Relaxed structures from a DFT study of these cases:
- the reaction Zr* + F* + H2(g) → ZrH* + HF(g) at a top Zr atom (originally bonded to 6 F) on β-ZrF4(-111)
- the reaction ZrH* + 3 F* → Zr vacancy + ZrHF3(g) at a top Zr atom (originally bonded to 6 F) on β-ZrF4(-111)
- the reaction Zr* + 4 F* → Zr vacancy + ZrF4(g) at a top Zr atom (originally bonded to 6 F) on β-ZrF4(-111)
- the reaction Zr* + 4 F* + H2(g) → Zr vacancy + ZrHF3(g) + HF(g) at a top Zr atom (originally bonded to 6 F) on β-ZrF4(-111)
- the etch reaction ZrF4(s) + H2(g) → ZrHF3(g) + HF(g) of bulk ZrF4 (C2/c)
- the reaction Zr* + F* + SiH4(g) → ZrH* + SiH3F(g) at a top Zr atom (originally bonded to 6 F) on β-ZrF4(-111)
- the reaction Zr* + 4 F* + SiH4(g) → Zr vacancy + ZrHF3(g) + SiH3F(g) at a top Zr atom (originally bonded to 6 F) on β-ZrF4(-111)
- a top Zr atom (originally bonded to 6 F) carrying 1 H (the surface has 1 F fewer) on β-ZrF4(-111)

They can include metastable forms and reference structures, such as a clean host or a free molecule. Learned potentials proposed many of the starting structures, and made any amorphous part.

A slab (F107HZr27), relaxed in r2SCAN+rVV10 with the first 40 atoms held:
135
Lattice="12.5928 0 0 -5.6259 14.2797 0 0 0 30" pbc="T T F"
F 6.562 5.092 6
F 6.148 13.282 6.018
F -0.37 8.184 6.238
F 1.135 10.67 6.421
F 6.27 8.835 6.526
F -0.159 4.394 6.559
F 0.443 13.901 6.705
F 3.51 0.959 6.776
F 0.489 1.557 6.794
F 4.364 11.042 6.801
F -3.847 11.376 6.829
F 8.179 2.036 6.931
F 2.119 6.652 6.933
F -2.265 6.295 7.135
F 5.268 2.695 7.272
Zr 12.093 0.12 7.498
Zr 0.02 9.569 7.461
F -1.667 10.677 7.642
F 10.385 1.208 7.726
Zr 5.885 4.556 7.659
F 4.163 5.598 7.713
Zr 5.387 9.849 7.846
Zr 4.942 0.502 7.925
Zr -1.109 5.087 8.024
F 9.955 3.728 8.215
F 3.912 8.376 8.154
F -2.123 13.208 8.306
F -4.617 13.315 8.34
F 6.993 10.913 8.529
F 7.528 3.866 8.616
F 1.436 8.527 8.563
Zr -3.421 11.593 8.655
F 5.202 13.104 8.728
Zr 8.681 2.07 8.759
F 0.542 6.084 8.799
Zr 2.582 6.747 8.757
F -1.248 8.412 8.835
F 6.688 1.378 8.873
F 6.454 6.139 8.859
F 0.396 10.797 9.154
F 6.279 8.593 9.332
F -0.278 3.611 9.359
F -3.404 9.607 9.403
F 8.811 0.096 9.463
F -0.176 0.944 9.478
F 4.4 10.834 9.535
F 0.054 13.416 9.465
F 4.048 1.563 9.575
F 5.015 3.991 9.572
F 2.642 4.79 9.677
F -1.962 6.07 9.752
F 4.335 6.815 10.07
F 8.296 7.268 10.129
F 10.351 2.159 10.172
F -1.763 11.549 10.172
F 2.149 12.141 10.18
F 1.729 2.49 10.36
Zr -2.413 7.988 10.42
Zr 4.076 12.693 10.382
F -4.273 12.048 10.613
Zr 6.252 7.139 10.717
F 7.935 2.637 10.81
Zr 3.613 3.172 10.764
F 1.877 7.265 10.811
Zr 0.133 11.922 10.833
Zr -0.322 2.314 10.951
F 5.958 12.776 11.114
F 6.821 5.165 11.226
F -0.476 7.857 11.153
F 0.787 9.944 11.437
F 5.644 8.984 11.596
F 5.586 2.814 11.656
F -0.847 4.265 11.7
F -2.508 9.37 11.827
F -0.491 13.801 11.849
F 0.294 0.491 11.877
F 3.741 14.078 11.894
F 4.019 11.329 11.992
F 3.513 4.625 12.143
F -2.537 6.708 12.121
F 3.449 1.724 12.202
F 9.245 4.27 12.161
F 3.12 8.951 12.195
F -3.103 13.632 12.312
F 5.06 6.66 12.412
F 7.47 7.402 12.403
F 10.867 1.954 12.515
Zr 7.284 3.623 12.492
Zr 1.076 8.192 12.493
F -1.003 11.438 12.529
F 1.445 12.137 12.488
Zr -5.034 12.774 12.514
F 0.915 2.798 12.623
F 6.301 11.144 13.106
F -3.752 11.189 13.083
F -0.118 6.513 13.236
Zr -1.74 5.142 13.33
Zr 4.739 9.732 13.265
F 8.172 2.018 13.425
F 2.332 6.725 13.386
Zr 4.104 0.055 13.527
F -0.711 8.903 13.555
F 5.586 13.56 13.582
F 5.538 4.241 13.661
F 7.79 5.179 13.84
Zr 9.914 0.721 13.872
F 1.595 9.683 13.938
Zr 4.073 5.754 14.038
Zr -2.099 10.4 14.001
F 9.124 8.762 14.096
F 5.116 1.524 14.219
F 6.468 8.902 14.22
H -0.102 4.309 14.268
F 4.114 8.159 14.338
F -4.708 13.276 14.314
F 2.902 13.489 14.268
F 2.69 4.056 14.396
F 0.268 13.397 14.358
F 2.492 1.173 14.53
F 10.173 3.724 14.452
Zr 7.804 7.237 14.499
F 3.652 10.96 14.49
F -2.127 12.658 14.481
F 9.806 6.377 14.626
Zr 1.598 11.787 14.552
F -0.512 1.577 14.653
Zr 1.115 2.725 14.707
F 5.915 6.445 14.836
F -0.237 10.983 14.95
F 9.685 1.102 15.689
F 3.61 5.923 15.848
F -2.588 10.383 15.815
F 7.911 7.478 16.352
F 1.909 11.967 16.393
F 1.029 3.127 16.538

A slab (F107HZr27), relaxed in r2SCAN+rVV10 with the first 40 atoms held:
135
Lattice="12.5928 0 0 -5.6259 14.2797 0 0 0 30" pbc="T T F"
F 6.562 5.092 6
F 6.148 13.282 6.018
F -0.37 8.184 6.238
F 1.135 10.67 6.421
F 6.27 8.835 6.526
F -0.159 4.394 6.559
F 0.443 13.901 6.705
F 3.51 0.959 6.776
F 0.489 1.557 6.794
F 4.364 11.042 6.801
F -3.847 11.376 6.829
F 8.179 2.036 6.931
F 2.119 6.652 6.933
F -2.265 6.295 7.135
F 5.268 2.695 7.272
Zr 12.093 0.12 7.498
Zr 0.02 9.569 7.461
F -1.667 10.677 7.642
F 10.385 1.208 7.726
Zr 5.885 4.556 7.659
F 4.163 5.598 7.713
Zr 5.387 9.849 7.846
Zr 4.942 0.502 7.925
Zr -1.109 5.087 8.024
F 9.955 3.728 8.215
F 3.912 8.376 8.154
F -2.123 13.208 8.306
F -4.617 13.315 8.34
F 6.993 10.913 8.529
F 7.528 3.866 8.616
F 1.436 8.527 8.563
Zr -3.421 11.593 8.655
F 5.202 13.104 8.728
Zr 8.681 2.07 8.759
F 0.542 6.084 8.799
Zr 2.582 6.747 8.757
F -1.248 8.412 8.835
F 6.688 1.378 8.873
F 6.454 6.139 8.859
F 0.396 10.797 9.154
F 6.28 8.592 9.326
F -0.268 3.609 9.354
F -3.405 9.607 9.402
F 8.813 0.095 9.46
F -0.191 0.931 9.49
F 4.403 10.835 9.535
F 0.057 13.409 9.459
F 4.062 1.548 9.591
F 5.002 3.982 9.564
F 2.634 4.787 9.677
F -1.963 6.073 9.751
F 4.333 6.816 10.07
F 8.294 7.267 10.13
F 10.35 2.164 10.187
F -1.763 11.549 10.174
F 2.151 12.141 10.181
F 1.739 2.457 10.324
Zr -2.414 7.99 10.418
Zr 4.078 12.694 10.378
F -4.277 12.055 10.613
Zr 6.25 7.142 10.716
F 7.928 2.634 10.805
Zr 3.604 3.166 10.766
F 1.876 7.265 10.807
Zr 0.136 11.92 10.833
Zr -0.311 2.321 10.95
F -0.478 7.879 11.137
F 5.956 12.828 11.12
F 6.792 5.166 11.221
F 0.792 9.948 11.439
F 5.655 8.995 11.589
F 5.578 2.809 11.651
F -0.904 4.266 11.678
F -2.516 9.373 11.826
F -0.469 13.804 11.843
F 0.346 0.521 11.898
F 3.707 14.074 11.893
F 4.029 11.337 11.985
F 9.212 4.304 12.131
F 3.525 4.637 12.127
F -2.536 6.708 12.127
F 3.432 1.732 12.229
F 3.126 8.956 12.19
F -3.08 13.624 12.319
F 5.057 6.682 12.418
F 7.47 7.399 12.401
F 10.906 1.929 12.54
Zr 7.275 3.628 12.484
Zr 1.074 8.186 12.487
F -1.002 11.446 12.532
F 1.449 12.129 12.495
Zr -5.027 12.787 12.514
F 0.935 2.906 12.569
F -3.755 11.192 13.082
F 6.301 11.162 13.1
F -0.118 6.527 13.181
Zr -1.753 5.141 13.325
Zr 4.744 9.734 13.258
F 8.147 2.003 13.406
F 2.338 6.724 13.384
Zr 4.132 0.038 13.527
F -0.714 8.905 13.547
F 5.588 13.59 13.574
F 5.548 4.242 13.651
Zr 9.872 0.712 13.849
F 7.784 5.187 13.84
F 1.597 9.668 13.943
Zr 4.077 5.752 14.037
Zr -2.104 10.399 13.998
F 9.125 8.756 14.092
F 5.152 1.514 14.193
F 6.474 8.907 14.211
F 4.113 8.184 14.346
F -4.702 13.278 14.315
F 2.888 13.484 14.281
F 10.1 3.695 14.38
F 2.804 4.007 14.391
F -0.092 4.338 14.369
F 0.272 13.381 14.365
Zr 7.801 7.237 14.498
F 3.651 10.965 14.48
F -2.12 12.649 14.487
F 2.553 1.135 14.599
F 9.804 6.37 14.629
Zr 1.596 11.761 14.555
F -0.385 1.558 14.694
Zr 1.209 2.685 14.679
F 5.909 6.449 14.843
F -0.239 10.968 14.955
F 9.735 1.104 15.671
F 3.583 5.95 15.835
F -2.596 10.377 15.811
H 1.121 3.246 16.429
F 7.911 7.478 16.351
F 1.912 11.945 16.395

A slab (F107HZr27), relaxed in r2SCAN+rVV10 with the first 40 atoms held:
135
Lattice="12.5928 0 0 -5.6259 14.2797 0 0 0 30" pbc="T T F"
F 6.562 5.092 6
F 6.148 13.282 6.018
F -0.37 8.184 6.238
F 1.135 10.67 6.421
F 6.27 8.835 6.526
F -0.159 4.394 6.559
F 0.443 13.901 6.705
F 3.51 0.959 6.776
F 0.489 1.557 6.794
F 4.364 11.042 6.801
F -3.847 11.376 6.829
F 8.179 2.036 6.931
F 2.119 6.652 6.933
F -2.265 6.295 7.135
F 5.268 2.695 7.272
Zr 12.093 0.12 7.498
Zr 0.02 9.569 7.461
F -1.667 10.677 7.642
F 10.385 1.208 7.726
Zr 5.885 4.556 7.659
F 4.163 5.598 7.713
Zr 5.387 9.849 7.846
Zr 4.942 0.502 7.925
Zr -1.109 5.087 8.024
F 9.955 3.728 8.215
F 3.912 8.376 8.154
F -2.123 13.208 8.306
F -4.617 13.315 8.34
F 6.993 10.913 8.529
F 7.528 3.866 8.616
F 1.436 8.527 8.563
Zr -3.421 11.593 8.655
F 5.202 13.104 8.728
Zr 8.681 2.07 8.759
F 0.542 6.084 8.799
Zr 2.582 6.747 8.757
F -1.248 8.412 8.835
F 6.688 1.378 8.873
F 6.454 6.139 8.859
F 0.396 10.797 9.154
F 6.279 8.592 9.333
F -0.282 3.622 9.373
F -3.404 9.604 9.401
F 8.809 0.095 9.461
F -0.164 0.957 9.468
F 4.399 10.832 9.534
F 0.054 13.415 9.463
F 4.04 1.562 9.575
F 5.019 3.986 9.573
F 2.65 4.79 9.679
F -1.962 6.072 9.758
F 4.333 6.816 10.072
F 8.295 7.266 10.135
F 10.354 2.155 10.166
F -1.762 11.546 10.17
F 2.149 12.14 10.178
F 1.728 2.507 10.387
Zr -2.415 7.991 10.417
Zr 4.075 12.693 10.384
F -4.268 12.043 10.614
Zr 6.248 7.14 10.72
F 7.938 2.639 10.808
Zr 3.621 3.17 10.77
F 1.871 7.26 10.81
Zr 0.134 11.921 10.832
Zr -0.322 2.309 10.955
F -0.481 7.87 11.15
F 5.959 12.746 11.112
F 6.803 5.166 11.225
F 0.789 9.946 11.438
F 5.644 8.985 11.599
F 5.591 2.808 11.662
F -0.835 4.265 11.725
F -2.513 9.367 11.83
F -0.489 13.805 11.845
F 0.283 0.47 11.857
F 3.756 14.076 11.891
F 4.009 11.324 11.993
F 9.236 4.311 12.119
F -2.543 6.711 12.135
F 3.453 1.721 12.207
F 3.507 4.618 12.154
F 3.121 8.94 12.188
F -3.107 13.628 12.318
F 5.05 6.662 12.419
F 7.465 7.401 12.406
F 10.862 1.962 12.502
Zr 7.291 3.627 12.489
Zr 1.077 8.191 12.491
F -1.008 11.443 12.526
F 1.443 12.143 12.487
Zr 7.555 12.765 12.516
F 0.885 2.749 12.659
F 6.296 11.139 13.114
F -3.752 11.182 13.086
F -0.123 6.513 13.205
Zr -1.763 5.153 13.325
Zr 4.732 9.732 13.265
F 8.164 2.016 13.417
F 2.331 6.721 13.393
Zr 4.107 0.041 13.525
F -0.708 8.902 13.557
F 5.593 13.567 13.58
F 5.547 4.236 13.661
F 7.792 5.19 13.833
Zr 9.935 0.743 13.88
F 1.603 9.688 13.931
Zr 4.069 5.741 14.043
Zr -2.095 10.4 14.003
F 9.124 8.759 14.104
F 6.466 8.899 14.225
F 5.062 1.522 14.265
F 4.106 8.176 14.35
F -4.714 13.253 14.321
F 2.914 13.499 14.282
F 10.089 3.706 14.381
F 2.72 4.032 14.421
F -0.108 4.325 14.448
F 0.273 13.406 14.351
F 2.458 1.132 14.523
Zr 7.794 7.243 14.504
F 3.657 10.968 14.495
F -2.126 12.651 14.486
H -0.526 1.585 14.568
F 9.805 6.376 14.637
Zr 1.612 11.797 14.551
Zr 1.132 2.678 14.742
F 5.907 6.441 14.841
F -0.228 10.991 14.937
F 9.727 1.121 15.702
F 3.594 5.934 15.848
F -2.57 10.373 15.82
F 7.907 7.467 16.359
F 1.904 11.965 16.395
F 1.035 2.741 16.613

A slab (F107HZr27), relaxed in r2SCAN+rVV10 with the first 40 atoms held:
135
Lattice="12.5928 0 0 -5.6259 14.2797 0 0 0 30" pbc="T T F"
F 6.562 5.092 6
F 6.148 13.282 6.018
F -0.37 8.184 6.238
F 1.135 10.67 6.421
F 6.27 8.835 6.526
F -0.159 4.394 6.559
F 0.443 13.901 6.705
F 3.51 0.959 6.776
F 0.489 1.557 6.794
F 4.364 11.042 6.801
F -3.847 11.376 6.829
F 8.179 2.036 6.931
F 2.119 6.652 6.933
F -2.265 6.295 7.135
F 5.268 2.695 7.272
Zr 12.093 0.12 7.498
Zr 0.02 9.569 7.461
F -1.667 10.677 7.642
F 10.385 1.208 7.726
Zr 5.885 4.556 7.659
F 4.163 5.598 7.713
Zr 5.387 9.849 7.846
Zr 4.942 0.502 7.925
Zr -1.109 5.087 8.024
F 9.955 3.728 8.215
F 3.912 8.376 8.154
F -2.123 13.208 8.306
F -4.617 13.315 8.34
F 6.993 10.913 8.529
F 7.528 3.866 8.616
F 1.436 8.527 8.563
Zr -3.421 11.593 8.655
F 5.202 13.104 8.728
Zr 8.681 2.07 8.759
F 0.542 6.084 8.799
Zr 2.582 6.747 8.757
F -1.248 8.412 8.835
F 6.688 1.378 8.873
F 6.454 6.139 8.859
F 0.396 10.797 9.154
F 6.272 8.594 9.336
F -0.284 3.623 9.379
F -3.406 9.605 9.398
F 8.813 0.097 9.461
F -0.184 0.946 9.482
F 4.397 10.834 9.532
F 0.052 13.411 9.461
F 4.046 1.556 9.57
F 5.007 3.988 9.564
F 2.637 4.787 9.672
F -1.965 6.072 9.755
F 4.329 6.813 10.068
F 8.289 7.27 10.138
F 10.354 2.16 10.192
F -1.766 11.545 10.173
F 2.146 12.145 10.182
F 1.727 2.479 10.344
Zr -2.419 7.991 10.415
Zr 4.074 12.692 10.378
F -4.28 12.046 10.612
Zr 6.242 7.14 10.723
F 7.937 2.639 10.808
Zr 3.608 3.165 10.756
F 1.87 7.262 10.808
Zr 0.132 11.919 10.834
Zr -0.312 2.311 10.964
F -0.484 7.88 11.141
F 5.952 12.804 11.122
F 6.802 5.165 11.221
F 0.791 9.947 11.435
F 5.583 2.814 11.639
F 5.646 8.988 11.603
F -0.858 4.252 11.729
F -2.529 9.366 11.829
F -0.478 13.794 11.843
F 0.326 0.498 11.878
F 3.713 14.071 11.895
F 4.018 11.334 11.983
F 9.226 4.305 12.149
F 3.494 4.616 12.136
F -2.542 6.708 12.129
F 3.453 1.711 12.187
F 3.117 8.952 12.189
F -3.089 13.617 12.305
F 5.04 6.663 12.413
F 7.459 7.388 12.41
F 10.899 1.925 12.544
Zr 7.273 3.627 12.486
Zr 1.074 8.192 12.486
F -1.006 11.431 12.531
F 1.443 12.13 12.495
Zr -5.032 12.778 12.516
F 0.955 2.824 12.626
F -3.764 11.184 13.085
F 6.292 11.161 13.116
F -0.124 6.526 13.187
Zr -1.757 5.162 13.331
Zr 4.729 9.738 13.267
F 8.156 2.014 13.414
F 2.331 6.727 13.387
Zr 4.115 0.044 13.518
F 5.537 4.224 13.649
F -0.721 8.901 13.55
F 5.589 13.59 13.586
F 7.77 5.178 13.848
Zr 9.872 0.71 13.858
F 1.587 9.675 13.939
Zr 4.047 5.713 14.03
Zr -2.113 10.392 14.001
F 9.11 8.749 14.103
F 5.161 1.511 14.167
F 6.463 8.9 14.221
H 2.795 4.069 14.325
F -4.697 13.29 14.309
F 2.875 13.495 14.281
F 10.138 3.708 14.397
F -0.06 4.381 14.431
F 4.091 8.224 14.372
F 0.258 13.381 14.366
F 2.543 1.189 14.525
Zr 7.771 7.233 14.51
F 3.637 10.985 14.477
F -2.129 12.65 14.477
F 9.787 6.371 14.633
Zr 1.582 11.769 14.558
F -0.403 1.6 14.712
Zr 1.197 2.745 14.723
F 5.881 6.437 14.849
F -0.25 10.966 14.958
F 9.726 1.108 15.679
F 3.528 5.884 15.826
F -2.604 10.378 15.814
F 7.895 7.462 16.364
F 1.903 11.953 16.397
F 1.437 3.087 16.552
